| formula | symmetry | system | functional | remark | result |
|---|---|---|---|---|---|
| Mn3Nb4Ge | #139 | - | r²SCAN | - | total magnetic moment per atom 0.00 Bohr magnetons per atom |
| HfCu3O5 | #4 | - | r²SCAN | - | density ρ 7.71 g cm⁻³; ΔE vs. competing phases 38 meV/atom; atomization energy per atom 5.33 eV atom⁻¹ |
| La4Fe5Ru | C2/m | - | r²SCAN | - | density ρ 7.27 g cm⁻³; ΔE vs. competing phases 215 meV/atom; atomization energy per atom 4.44 eV atom⁻¹; electronic DOS g(EF) 0.66 per eV per atom |
| Tc3Li6N6HF2 | #193 | - | r²SCAN | - | calculated energy gap 0.59 eV |
| AlRuMnHf3O | #216 | double counting: fixed, bands: pbesol, kelvin: 600 | PBEsol+DMFT at 600 K with a fixed double counting | - | relative DMFT spectral weight of the magnetic ions at the poorer gap edge (taken as 0 for no gap or a gap set by a wide band) 0.00 % |
| In2O | Cmcm | - | r²SCAN | - | average volume per atom 21.3 Å3/atom |
| Zn3Sb2P4 | #24 | - | r2SCAN+rVV10 | - | total magnetic moment per atom 0.00 Bohr magnetons per atom |
| CoIrO3 | C2/m | - | r2SCAN+U | - | calculated smallest valence-to-conduction band separation at the same k-point 0.29 eV |
| Os3TiO8 | #3 | - | PBEsol | - | average volume per atom 10.2 Å3/atom |
| V3Mn3C4 | C2/m | - | r²SCAN | - | density ρ 5.94 g cm⁻³; ΔE vs. competing phases 51 meV/atom; atomization energy per atom 5.76 eV atom⁻¹; electronic DOS g(EF) 0.42 per eV per atom |
| AuLiSe2 | #12 | - | r2SCAN+rVV10 | - | density ρ 6.93 g cm⁻³; ΔE vs. competing phases 28 meV/atom; atomization energy per atom 3.26 eV atom⁻¹; electronic DOS g(EF) 0.10 per eV per atom |
| Zn2CaP2 | #164 | - | LAK | - | total magnetic moment per atom 0.00 Bohr magnetons per atom |
| YGa4N5 | R3m | - | r²SCAN | - | density ρ 5.93 g cm⁻³; ΔE vs. competing phases 136 meV/atom; atomization energy per atom 4.72 eV atom⁻¹ |
| KCN | P63mc | - | r²SCAN | - | calculated smallest valence-to-conduction band separation at the same k-point 6.00 eV |
| Nb4Fe3Ge | Im-3m | - | r²SCAN | the magnetic order is undecided | maximum atomic magnetic moment μ_max 2.40 Bohr magnetons; Js 0.00 T; absolute DOS spin polarization at EF 0.00 %; energy of the lowest non-ferromagnetic order relative to the ferromagnetic state -2 meV per magnetic atom |
| ScMgSbO5 | #36 | - | r²SCAN | - | density ρ 4.42 g cm⁻³; ΔE vs. competing phases 37 meV/atom; atomization energy per atom 5.46 eV atom⁻¹ |
| LaSn3Si3 | P-3 | - | r²SCAN | - | density ρ 5.63 g cm⁻³; ΔE vs. competing phases 32 meV/atom; atomization energy per atom 4.25 eV atom⁻¹; electronic DOS g(EF) 0.34 per eV per atom |
| Cu2SnO5 | P21/c | - | r2SCAN+rVV10 | - | average volume per atom 10.7 Å3/atom |
| TiZrGe2N5 | #11 | - | r²SCAN | - | average volume per atom 11.8 Å3/atom |
| PdFeZr2 | #225 | - | r²SCAN | - | density ρ 8.06 g cm⁻³; ΔE vs. competing phases 143 meV/atom; atomization energy per atom 5.32 eV atom⁻¹; electronic DOS g(EF) 1.04 per eV per atom |
| Na2Mg6C7O21 | #165 | - | r²SCAN | - | ΔHf -2.15 eV atom⁻¹ |
| InCuBi2O6 | #55 | - | r2SCAN+rVV10 | - | ΔHf -1.26 eV atom⁻¹ |
| Pt8ReO32PS6 | #3 | - | GW (G0W0@HSE06) | - | calculated energy gap 2.79 eV |
| PdTiO4 | I41md | - | r2SCANh | - | calculated smallest valence-to-conduction band separation at the same k-point 1.80 eV; calculated band-gap energy (incl. SOC) 1.78 eV; density ρ 5.79 g cm⁻³; ΔE vs. competing phases 37 meV/atom |